DFT results

formula & space group & case & functional & remark & result \\
\hline
polar orthorhombic (Pca21) ZrO$_2$ with Y on 12.5% of the cation sites and F on 6.25% of the anion sites & - & all stresses relaxed to zero, one SQS model Zr$_{28}$Y$_4$O$_{60}$F$_4$, homogeneous (not domain-wall) switching with polar and spacer layers swapped & r²SCAN+rVV10 & - & transition-state cell volume normalized per cation site 34.92 Å³; calculated band gap (at the transition state) 4.37 eV \\
beta-Si3N4 & P63/m & P on Si's site next to P on Si's site, charge -2, C1 symmetry, local vibrational mode: the 2nd highest of 4 found about its light atoms, mostly of atoms other than the defect's P, in a phonon gap & r²SCAN & its lab check passed, but had no case like this; further local modes may be missing & harmonic wavenumber ν̃ 820 cm⁻¹ \\
clean Si(001)-(2×1) under +1.5% biaxial strain & - & reaction Si2H6(g) → SiH3* + SiH3* (dissociative adsorption; the two halves go to the two atoms of one dimer) at whichever two nearby dimer atoms give the lowest path (bare Si and bare Si), 2.44 nm² surface cell & rev-vdW-DF2//r²SCAN+rVV10 & not checked against measurements & adsorption energy prior to reaction, negative for binding -0.53 eV; energy of the product relative to the separated reactants -2.41 eV \\
aqueous Si-N bond scission in Si(NH$_2$)(OH)$_2$-NH$_2$ (a cluster representing silicon nitride) by HF in the presence of H$_3$O⁺ & - & extra explicit H2O: 3, etchant: 1 mol/L, preassociated, mechanism: associative & r²SCAN-D4/SMD//B3LYP-D4 & this method missed its lab check & Gibbs energy change ΔG for forming the prereaction complex from the separated reactants at 25 °C -27.7 kJ mol⁻¹; Gibbs energy of activation Δ‡G for TS1 measured from the isolated reactants (formation of the Si-O bond, 25 °C) -16.5 kJ mol⁻¹; ΔG of the first intermediate (adduct) vs. separated reactants at 25 °C -44.8 kJ mol⁻¹; G(TS2, 2 H transfers) − G(separated reactants) at 25 °C -37.6 kJ mol⁻¹; free energy of intermediate 2 (an adduct) with respect to the isolated reactants at 25 °C -94.9 kJ mol⁻¹; Gibbs free energy of the third transition state (Si–F bond formation with 3 H transfers) relative to the separated reactants at 25 °C -49.3 kJ mol⁻¹ \\
layer-ordered aluminum-substituted ZrO$_2$ in the polar oIII phase (Pca2_1, 12.5 cat.% dopant filling consecutive cation planes in turn normal to a, compensated by V_O on 3.12% of the O sublattice) & - & 0 GPa, relaxed Zr$_{28}$Al$_4$O$_{62}$ supercell, single domain, 1-axis on the long axis, 3-axis on the polarization vector as defined from cubic fluorite & PBEsol & not checked against measurements; the polar phase is strongly distorted & piezoelectric modulus e$_{33}$ -1.60 C m⁻²; piezoelectric modulus e$_{31}$ 0.66 C m⁻²; piezoelectric modulus e$_{32}$ -2.75 C m⁻²; piezoelectric modulus e$_{15}$ 0.03 C m⁻²; piezoelectric modulus e$_{24}$ 1.21 C m⁻² \\
CH2CH adsorbed on Mo(110) & - & - & r²SCAN+rVV10//rev-vdW-DF2 & the same calculation in rev-vdW-DF2 missed its lab check; some starts fell apart, so it may be short-lived & formation energy ΔE$_f$ with respect to gaseous CH$_4$ and H$_2$ 0.87 eV \\
gaseous SbH2(OEt) & - & name: ethoxodihydridoantimony & ωB97X-D3(BJ) & - & stockholder (Hirshfeld) charge on Sb 0.35 e; Hirshfeld charge on each terminal H atom bonded to the central Sb -0.06 e; stockholder (Hirshfeld) charge on the EtO ligand -0.22 e \\
reaction Ni(cyclo[CCHCHCHCH])(NO)* → Ni(NO)* + cyclo[CCHCHCHCH]* on Ni/Si-terminated NiSi(111) & - & - & harmonic transition-state theory on RPBE//rev-vdW-DF2 & - & lg(k$_{fwd}$/s⁻¹) at 200 °C 6.5; lg(k$_{fwd}$/s⁻¹) at 300 °C 7.9; lg(k$_{fwd}$/s⁻¹) at 400 °C 8.9; base-10 logarithm of the per-site reverse rate constant in s⁻¹ at 300 °C and unit coverages 1.9 \\
cubic cobalt aluminide (CoAl) & Pm$\bar{3}$m & S$_{i}$ migration, P_S$_2$ = 1 bar, hypothetical dilute solution with compound formation suppressed & RPBE + harmonic transition-state theory on rescaled r²SCAN geometries and vibrations & not checked against measurements; run without spin, though r2SCAN would give the crystal moments; the small cell strains the interstitial, raising its energy; the small cell strains the saddle, raising its energy & common logarithm of the permeability coefficient in atoms per metre per second at 100 °C -53.3; common logarithm of the permeability coefficient in atoms per metre per second at 400 °C -21.8; common logarithm of the permeability coefficient in atoms per metre per second at 800 °C -7.1 \\
hydroxylated ($\bar{1}$11) face of monoclinic-phase HfO$_2$ bearing 2.3 terminal and 2.3 bridging OH groups per square nanometer & - & Zn atom (bonded to 2 C, and to 2 O of the surface) of intact adsorbed ZnEt2, areal coverage of 0.76 per square nanometer & r²SCAN on r²SCAN+rVV10 geometries & - & Bader atomic charge q(Zn) in the electronic ground state 0.98 e; net Bader charge of the core-ionized zinc atom, core-hole charge included 1.53 e; Bader electron gain ΔN of the adsorbate in response to core ionization (overestimates the transferred charge) 0.22 \\
neutral Li atom interacting with a neutral Os atom in vacuum & - & lowest electronic state found, classical scattering, repulsive part of the potential, vs. center-of-mass energy & scalar-relativistic CCSD(T) & not checked against measurements & cross section for momentum transfer at an energy of 100 eV 2.07 Å²; cross section for momentum transfer at an energy of 300 eV 1.14 Å²; cross section for momentum transfer at an energy of 1000 eV 0.523 Å²; cross section for momentum transfer at an energy of 3000 eV 0.222 Å² \\
rutile germanium dioxide & - & F$_{i}$ migration, path: the lowest for long-range travel along one line, charge +1 & PBEsol & not checked against measurements & E$_m$ 1.50 eV \\
Al adatom on Au-terminated fluorite AuAl2(100) & - & unreconstructed surface, lowest-energy termination & r²SCAN & this method missed its lab check on pure metals' adatoms; its lowest form is 2 × Al vacancy plus 3 × Al adatom; may not be converged with the cell's size; this ideal face wouldn't be stable in equilibrium & activation energy for migration 0.83 eV; saddle-point energy relative to the unreconstructed defect 0.05 eV \\
rhombohedral silver molybdenum selenide (AgMo$_6$Se$_8$) & R$\bar{3}$ & r2SCAN-relaxed structure & r²SCAN + Boltzmann transport with a constant mean free path & not checked against measurements & transverse ordinary magnetoresistance Δρ/ρ$_0$ (three-axis mean, B × mean free path = 100 T·nm) 1.5 %; transverse ordinary magnetoresistance Δρ/ρ$_0$ (three-axis mean, B × mean free path = 1000 T·nm) 49 %; orbital LMR at B × MFP = 100 T nm (mean of three axes) 0.98 %; orbital LMR at B × MFP = 1000 T nm (mean of three axes) 25 % \\
amorphous In-Ga-Zn oxide (In:Ga:Zn = 2:1:1) & - & O atom (bonded to 3 In and 1 Zn; 3.36 Å from the defect) at an O vacancy holding one H (charge +1; as H on metal; the missing O was bonded to 2 In and 2 Zn; nearest metals Zn at 1.8 Å, Zn at 2.0 Å, In at 2.3 Å, In at 2.6 Å and Ga at 3.4 Å) & LAK on r²SCAN geometries & such values missed their lab check; a learned potential made the glass & ¹⁷O NMR quadrupolar coupling parameter C_Q 3.58 MHz \\
breaking of the Si–N bond by an aqueous HF$_2$⁻ ion in a Si(OSiH$_3$)$_2$(NH$_2$)-NHSiH$_3$ cluster representing silicon oxynitride & - & with 3 extra explicit water molecules and 1 M etchant, via an associative route & ωB97M-V/SMD//B3LYP-D4 & this method missed its lab check; probably overstates the barrier, as another protonated group would leave first; ωB97M-V's Si-N barriers are far below those from measured etch rates & activation free energy at 25 °C (largest rise from the reactants or any earlier minimum) 43.9 kJ mol⁻¹; log10 of the Eyring rate constant per bond (s⁻¹) at 25 °C and 1 M etchant 5.1 \\
amorphous In-Ga oxide (In:Ga = 3:1) & - & O atom (bonded to 1 In and 2 Ga; 2.84 Å from the defect) at an O vacancy (charge 0; the missing O was bonded to 2 In and 1 Ga; nearest metals Ga at 1.6 Å, In at 2.0 Å, In at 2.2 Å, Ga at 3.0 Å and In at 3.5 Å) & LAK on r²SCAN geometries & such values missed their lab check; a learned potential made the glass & ¹⁷O NMR quadrupolar coupling parameter C_Q 6.02 MHz \\
amorphous InGaO_x (In/Ga = 1/1) & - & In atom (neighbours O at 2.11, 2.12, 2.14, 2.15 and 2.28 Å; nearest metal Ga at 3.15 Å; 4.41 Å from the defect) at an O vacancy (charge +1; the missing O was bonded to 1 In and 2 Ga; nearest metals Ga at 1.9 Å, Ga at 2.0 Å, In at 2.5 Å, In at 2.9 Å and Ga at 3.2 Å) & LAK on r²SCAN geometries & a learned potential made the glass; it may ionize in a larger cell; this form is never the stable one in HSE06 & N$_s$↑ − N$_s$↓ in the atom's PAW sphere 0.004 electrons; atomic p spin population (PAW sphere) 0.002 electrons; n$_d$↑ − n$_d$↓ in the atom's PAW sphere 0.001 electrons \\
monoclinic zirconia & P2$_1$/c & Si at the Zr position adjacent to C at the O position, charge +4, at a 3-fold site of O, C1 symmetry, local vibrational mode: the 2nd highest of 3, mainly a stretch of O-C & PBEsol at r²SCAN's lattice & its lab check passed, but had no case like this & harmonic wavenumber ν̃ 1343 cm⁻¹ \\
conversion of Ta(CH$_3$O)$_3$(NH)* to Ta(CH$_3$OH)(CH$_3$O)$_2$N* on N-terminated ε-TaN(10$\bar{1}$1) & - & - & harmonic transition-state theory on RPBE//rev-vdW-DF2 & - & lg(k$_{fwd}$/s⁻¹) at 200 °C 2.5; lg(k$_{fwd}$/s⁻¹) at 300 °C 4.5; lg(k$_{fwd}$/s⁻¹) at 400 °C 5.9; log10(k_−1/s⁻¹), reverse step, T = 300 °C 8.9 \\
Li2CuP & P63/mmc & r2SCAN structure & HSE06 & - & G/A (ballistic) across (0001) 0.0497 ×10¹⁵ S/m²; G/A (ballistic) across (10$\bar{1}$0) 0.121 ×10¹⁵ S/m²; G/A (ballistic) across (11$\bar{2}$0) 0.120 ×10¹⁵ S/m²; G/A (ballistic) across (10$\bar{1}$1) 0.114 ×10¹⁵ S/m² \\
amorphous GaZnO_x (Ga/Zn = 5/1) & - & O atom (bonded to 4 Ga; 3.13 Å from the defect) at an O vacancy holding one H (charge -1; as H on metal; the missing O was bonded to 3 Ga; nearest metals Ga at 1.3 Å, Ga at 2.0 Å, Ga at 2.4 Å, Ga at 3.0 Å and Ga at 3.5 Å) & LAK on r²SCAN geometries & such values missed their lab check; a learned potential made the glass; metals trap two of the electrons, and in HSE06 such forms are almost never as stable as charge +1 & ¹⁷O NMR quadrupolar coupling parameter C_Q 2.27 MHz \\
interface between two L1_2-Al$_3$Sc(111) slabs with 8.1 interfacial O atoms per nm² & - & layers listed bottom to top, parallel close-packed rows, the two electrodes aligned & PBEsol + Landauer transport & the same calculation in r2SCAN missed its lab check on sharp joins of pure metals; an idealized interface; a lower structure may exist & Sharvin-corrected specific resistance 2.22 fΩ m²; R̄ 54.5 %; conductance per area from the Landauer formula 0.2460 ×10¹⁵ S/m² \\
magnesium-doped wurtzite ZnO (50% of cation sites) & - & (0001) thin film, in-plane biaxial strain +1%, one Zn$_{24}$Mg$_{24}$O$_{48}$ quasirandom supercell, homogeneous ferroelectric switching along the path through the planar h-BN-like configuration & LDA & - & ferroelectric polarization P$_s$ along c, half of the total reversal 2P_s 77.6 μC/cm2 \\